Calculated properties

We ran r2SCAN+U on NiMn₅P₆O₂₄ (R3) and found that its bulk over shear modulus is 1.58, its longitudinal sound speed is 7.23 km/s, its transverse sound speed is 4.24 km/s, its mean sound speed is 4.70 km/s, its Debye temperature is 616 K and its minimum lattice thermal conductivity is 1.7 W/(m K). When Al₉Au₂Ba₃ (Immm) is calculated with DFT (r2SCAN) (remark: metallic, and in good metals electrons carry most of the heat), the bulk over shear modulus is 1.41, the longitudinal sound speed is 4.40 km/s, the transverse sound speed is 2.66 km/s, the mean sound speed is 2.94 km/s, the Debye temperature is 302 K and the minimum lattice thermal conductivity is 0.64 W/(m K). We ran DFT (r2SCAN) on La4N2S3 (Pnnm) and found that its bulk over shear modulus is 1.89, its longitudinal sound speed is 4.33 km/s, its transverse sound speed is 2.41 km/s, its mean sound speed is 2.69 km/s, its Debye temperature is 278 K and its minimum lattice thermal conductivity is 0.61 W/(m K). We ran DFT (r2SCAN) on GaBiSbO₆ (P-31c) (remark: metallic, and in good metals electrons carry most of the heat) and found that its bulk over shear modulus is 1.98, its longitudinal sound speed is 5.99 km/s, its transverse sound speed is 3.29 km/s, its mean sound speed is 3.66 km/s, its Debye temperature is 473 K and its minimum lattice thermal conductivity is 1.3 W/(m K). When Ga₂InMg₈ (C2/m) is calculated with DFT (r2SCAN) (remark: metallic, and in good metals electrons carry most of the heat), the bulk over shear modulus is 2.43, the longitudinal sound speed is 4.68 km/s, the transverse sound speed is 2.41 km/s, the mean sound speed is 2.70 km/s, the Debye temperature is 291 K and the minimum lattice thermal conductivity is 0.69 W/(m K). We ran DFT (r2SCAN) on TaPrO₄ (P2₁/c) and found that its bulk over shear modulus is 3.12, its longitudinal sound speed is 5.19 km/s, its transverse sound speed is 2.46 km/s, its mean sound speed is 2.77 km/s, its Debye temperature is 346 K and its minimum lattice thermal conductivity is 0.99 W/(m K). We ran r2SCAN+U on MgFe2O4 (Fd-3m) and found that its bulk over shear modulus is 2.35, its longitudinal sound speed is 7.89 km/s, its transverse sound speed is 4.11 km/s, its mean sound speed is 4.60 km/s, its Debye temperature is 619 K and its minimum lattice thermal conductivity is 1.8 W/(m K). We ran DFT (r2SCAN) on VZrAs (I4/mmm) (remark: metallic, and in good metals electrons carry most of the heat) and found that its bulk over shear modulus is 1.98, its longitudinal sound speed is 5.83 km/s, its transverse sound speed is 3.21 km/s, its mean sound speed is 3.58 km/s, its Debye temperature is 415 K and its minimum lattice thermal conductivity is 1.0 W/(m K). We ran DFT (r2SCAN) on Zn₄B₂S₆O₂₅ (P-3) and found that its bulk over shear modulus is 1.75, its longitudinal sound speed is 5.80 km/s, its transverse sound speed is 3.31 km/s, its mean sound speed is 3.67 km/s, its Debye temperature is 488 K and its minimum lattice thermal conductivity is 1.4 W/(m K). When Sn₄MoTi (I4/mcm) is calculated with DFT (r2SCAN) (remark: metallic, and in good metals electrons carry most of the heat), the bulk over shear modulus is 1.64, the longitudinal sound speed is 4.92 km/s, the transverse sound speed is 2.85 km/s, the mean sound speed is 3.17 km/s, the Debye temperature is 338 K and the minimum lattice thermal conductivity is 0.76 W/(m K). We ran DFT (r2SCAN) on Mn₃CrV₂ (P4/mmm) (remark: metallic, and in good metals electrons carry most of the heat) and found that its bulk over shear modulus is 1.08, its longitudinal sound speed is 5.68 km/s, its transverse sound speed is 3.66 km/s, its mean sound speed is 4.02 km/s, its Debye temperature is 500 K and its minimum lattice thermal conductivity is 1.3 W/(m K). When BaZn₃C₄O₁₂ (R32) is calculated with DFT (r2SCAN), the bulk over shear modulus is 3.96, the longitudinal sound speed is 5.81 km/s, the transverse sound speed is 2.53 km/s, the mean sound speed is 2.85 km/s, the Debye temperature is 382 K and the minimum lattice thermal conductivity is 1.2 W/(m K). When NpRb₅O₆ (C2/m) is calculated with DFT (r2SCAN), the bulk over shear modulus is 2.01, the longitudinal sound speed is 3.40 km/s, the transverse sound speed is 1.86 km/s, the mean sound speed is 2.07 km/s, the Debye temperature is 226 K and the minimum lattice thermal conductivity is 0.53 W/(m K). When CsCO₂N₆ (P2₁/c) is calculated with DFT (r2SCAN), the bulk over shear modulus is 3.05, the longitudinal sound speed is 2.65 km/s, the transverse sound speed is 1.26 km/s, the mean sound speed is 1.42 km/s, the Debye temperature is 169 K and the minimum lattice thermal conductivity is 0.46 W/(m K). When Ti8C3P2N3 (P-3m1) is calculated with DFT (r2SCAN) (remark: metallic, and in good metals electrons carry most of the heat), the bulk over shear modulus is 1.43, the longitudinal sound speed is 9.60 km/s, the transverse sound speed is 5.77 km/s, the mean sound speed is 6.39 km/s, the Debye temperature is 854 K and the minimum lattice thermal conductivity is 2.4 W/(m K). We ran r2SCAN+U on NiAs2O6 (P-31m) and found that its bulk over shear modulus is 1.82, its longitudinal sound speed is 7.26 km/s, its transverse sound speed is 4.09 km/s, its mean sound speed is 4.55 km/s, its Debye temperature is 634 K and its minimum lattice thermal conductivity is 1.9 W/(m K). We ran DFT (r2SCAN) on Nb₇LaO₁₂ (P2₁/c) and found that its bulk over shear modulus is 1.89, its longitudinal sound speed is 6.87 km/s, its transverse sound speed is 3.83 km/s, its mean sound speed is 4.26 km/s, its Debye temperature is 547 K and its minimum lattice thermal conductivity is 1.5 W/(m K). We ran r2SCAN+rVV10 on Si₂Se (Cmcm) and found that its bulk over shear modulus is 1.48, its longitudinal sound speed is 4.83 km/s, its transverse sound speed is 2.88 km/s, its mean sound speed is 3.19 km/s, its Debye temperature is 335 K and its minimum lattice thermal conductivity is 0.73 W/(m K). We ran DFT (r2SCAN) on AlZn₂Pt₄Y (R-3m) (remark: metallic, and in good metals electrons carry most of the heat) and found that its bulk over shear modulus is 3.74, its longitudinal sound speed is 3.78 km/s, its transverse sound speed is 1.68 km/s, its mean sound speed is 1.90 km/s, its Debye temperature is 222 K and its minimum lattice thermal conductivity is 0.61 W/(m K). When Sc₃Se₄ (R-3m) is calculated with r2SCAN+rVV10 (remark: metallic, and in good metals electrons carry most of the heat), the bulk over shear modulus is 1.98, the longitudinal sound speed is 3.91 km/s, the transverse sound speed is 2.15 km/s, the mean sound speed is 2.40 km/s, the Debye temperature is 251 K and the minimum lattice thermal conductivity is 0.56 W/(m K). When Fe₂Y₂CP₂ (C2/m) is calculated with DFT (r2SCAN) (remark: metallic, and in good metals electrons carry most of the heat), the bulk over shear modulus is 1.42, the longitudinal sound speed is 5.80 km/s, the transverse sound speed is 3.49 km/s, the mean sound speed is 3.86 km/s, the Debye temperature is 463 K and the minimum lattice thermal conductivity is 1.2 W/(m K). When Rh₂YB (P6₂22) is calculated with DFT (r2SCAN) (remark: metallic, and in good metals electrons carry most of the heat), the bulk over shear modulus is 3.45, the longitudinal sound speed is 5.35 km/s, the transverse sound speed is 2.45 km/s, the mean sound speed is 2.76 km/s, the Debye temperature is 330 K and the minimum lattice thermal conductivity is 0.92 W/(m K). When La₂P₄O₁₃ (C2/c) is calculated with DFT (r2SCAN), the bulk over shear modulus is 1.54, the longitudinal sound speed is 5.35 km/s, the transverse sound speed is 3.16 km/s, the mean sound speed is 3.50 km/s, the Debye temperature is 427 K and the minimum lattice thermal conductivity is 1.1 W/(m K). When NiWB (Pnma) is calculated with DFT (r2SCAN) (remark: metallic, and in good metals electrons carry most of the heat), the bulk over shear modulus is 1.89, the longitudinal sound speed is 6.46 km/s, the transverse sound speed is 3.60 km/s, the mean sound speed is 4.01 km/s, the Debye temperature is 550 K and the minimum lattice thermal conductivity is 1.6 W/(m K). We ran DFT (r2SCAN) on Al₂AuPdBa (P4/nmm) (remark: metallic, and in good metals electrons carry most of the heat) and found that its bulk over shear modulus is 2.97, its longitudinal sound speed is 3.62 km/s, its transverse sound speed is 1.75 km/s, its mean sound speed is 1.96 km/s, its Debye temperature is 208 K and its minimum lattice thermal conductivity is 0.50 W/(m K). When BaRh2Al5 (Immm) is calculated with DFT (r2SCAN) (remark: metallic, and in good metals electrons carry most of the heat), the bulk over shear modulus is 1.10, the longitudinal sound speed is 4.46 km/s, the transverse sound speed is 2.86 km/s, the mean sound speed is 3.14 km/s, the Debye temperature is 345 K and the minimum lattice thermal conductivity is 0.77 W/(m K). We ran DFT (r2SCAN) on Cr₃Ta₂Ge (P6₃/mmc) (remark: metallic, and in good metals electrons carry most of the heat) and found that its bulk over shear modulus is 1.80, its longitudinal sound speed is 6.03 km/s, its transverse sound speed is 3.41 km/s, its mean sound speed is 3.79 km/s, its Debye temperature is 470 K and its minimum lattice thermal conductivity is 1.2 W/(m K). When YLaS₃ (Pnma) is calculated with r2SCAN+rVV10, the bulk over shear modulus is 2.38, the longitudinal sound speed is 5.11 km/s, the transverse sound speed is 2.65 km/s, the mean sound speed is 2.96 km/s, the Debye temperature is 302 K and the minimum lattice thermal conductivity is 0.68 W/(m K). We ran DFT (r2SCAN) on Zn₃AgCa₂ (Cm) (remark: metallic, and in good metals electrons carry most of the heat) and found that its bulk over shear modulus is 2.37, its longitudinal sound speed is 4.01 km/s, its transverse sound speed is 2.08 km/s, its mean sound speed is 2.33 km/s, its Debye temperature is 251 K and its minimum lattice thermal conductivity is 0.59 W/(m K). We ran r2SCAN+rVV10 on orthorhombic PbCsBr₃ and found that its bulk over shear modulus is 2.74, its longitudinal sound speed is 2.42 km/s, its transverse sound speed is 1.20 km/s, its mean sound speed is 1.35 km/s, its Debye temperature is 118 K and its minimum lattice thermal conductivity is 0.23 W/(m K). We ran DFT (r2SCAN) on Ca2MnIr4Si3 (P-4m2) (remark: metallic, and in good metals electrons carry most of the heat) and found that its bulk over shear modulus is 2.48, its longitudinal sound speed is 5.02 km/s, its transverse sound speed is 2.57 km/s, its mean sound speed is 2.88 km/s, its Debye temperature is 334 K and its minimum lattice thermal conductivity is 0.86 W/(m K). When Cr₅CsS₈ (C2/m) is calculated with DFT (r2SCAN), the bulk over shear modulus is 1.60, the longitudinal sound speed is 5.43 km/s, the transverse sound speed is 3.17 km/s, the mean sound speed is 3.52 km/s, the Debye temperature is 391 K and the minimum lattice thermal conductivity is 0.91 W/(m K).